Simulation summary

Q: What does HISS give for C6H10S2 in P2_1/c, #14 (+0.75% biaxial strain in the (001) plane)?
A: The theoretical smallest direct gap is 5.339 eV and the hole effective mass (harmonic mean over directions) is 1.500 m0.

Task: estimate the HSE06 result for ordered Cd0.75Zn0.25S0.25Se0.75 in P3m1, #156.
Answer: theoretical smallest direct gap 1.629 eV

Task: estimate the HSE06+D3(BJ) result for bismuthinite (Bi2S3) (at 4 GPa).
Answer: theoretical smallest direct gap 1.767 eV
Experiment gives Bi2S3 (Pnma) a smallest direct gap of 1.7 eV (electrodeposited film).

Task: estimate the HISS result for C5H5BrClN in Pca2_1, #29 (at 1 GPa).
Answer: theoretical smallest direct gap 4.551 eV

Task: estimate the r²SCAN result for ordered W0.5Mo0.5O3 in R3m, #160 (-1% biaxial strain in the (0001) plane).
Answer: theoretical smallest direct gap 2.222 eV

Q: What does TASK give for Mg3SnSe2Te2 in R3m, #160 (+2.4% biaxial strain in the (11-20) plane, other dimensions held)?
A: The theoretical smallest direct gap is 2.457 eV.

Task: estimate the GW (G0W0@r2SCAN) result for ZnIn2GeO6 in R3 (-0.8% uniaxial strain along [0001]).
Answer: theoretical smallest direct gap 3.517 eV

Q: What does HSE06 give for Pd2Si5GeP4 in P1 (-4.5% uniaxial strain along [010])?
A: The theoretical smallest direct gap is 1.336 eV, the energy difference ΔE with respect to the unstrained lattice is 21.52 meV atom⁻¹ and the uniaxial normal stress (compression negative) is -8.780 GPa.

Q: What does vdW-DF2 give for ordered CuAlSi0.5Ge0.5Se4 in C2, #5?
A: The theoretical smallest direct gap is 1.255 eV.

Task: estimate the GW (G0W0@r2SCAN) result for ZrGeO4 in P4/nbm (+1% biaxial strain in the (001) plane).
Answer: theoretical smallest direct gap 5.411 eV

Q: What does r2SCANh give for KGaBr6 in P1, #1 (-3% uniaxial strain along [001], other dimensions held)?
A: The theoretical smallest direct gap is 3.198 eV.

Task: estimate the HSE06+D3(BJ) result for H2Mg2O3 in P-3m1, #164.
Answer: theoretical smallest direct gap 5.610 eV